[PBE+D3] CsRb3Na2O6 [Pmm2]: heat of formation = -1.17 eV per atom
[PBEsol] ordered Cd0.25Hg0.75S0.5Te0.5 [Cmm2, orthorhombic] (remark: doubtful: it includes the strain energy of another functional's geometry): heat of formation = -0.23 eV per atom